Calculated properties

Pt8V (I4/mmm) by DFT-r2SCAN => net spin moment 0.02 Bohr magnetons per atom
CoO3Sn (R-3) by r²SCAN+U => average on-site force constant of Co 157 N/m, average on-site force constant of Sn 423 N/m, average on-site force constant of O 207 N/m
Fe2MgO6S2Sr4 (P-4m2), at 300 kelvin by DFT-r2SCAN => median heat-carrier speed in the most thermally conductive direction 2.2 km s⁻¹, median lifetime of heat-carrying phonons along the direction of highest thermal conductivity 6.8 ps
YNiP (P63/mmc) by DFT-r2SCAN => one-dimensional r.m.s. amplitude of vibration of yttrium atoms at 0 K 0.038 Å, one-dimensional r.m.s. amplitude of vibration of nickel atoms at 0 K 0.042 Å, one-dimensional r.m.s. amplitude of vibration of phosphorus atoms at 0 K 0.046 Å
Ag3NbS4 (P-43m) by r²SCAN and r²SCAN+rVV10 (remark: signs depend on the cell's orientation) => ionic Pockels coefficient r41 -0.16 pm/V
Co2Ge2La (I4/mmm) by DFT-r2SCAN => percent change in lattice parameter a per 1% change in volume 0.29, relative change in cell parameter c (%) for a relative volume change of 1% 0.41
Ba6O18W3Y2 (R-3m), conduction electrons by r²SCAN with spin–orbit coupling => Seebeck coefficient α for a doping density of 1e+18/cm³ at 600 K -752 uV/K, Seebeck coefficient α for a doping density of 1e+19/cm³ at 600 K -553 uV/K, Seebeck coefficient α for a doping density of 1e+20/cm³ at 600 K -354 uV/K, Seebeck coefficient α for a doping density of 1e+21/cm³ at 600 K -150 uV/K
FeGa2Zr6 (P-62m) by DFT-r2SCAN (remark: without LO-TO splitting) => top zone-centre optical mode 215 cm^-1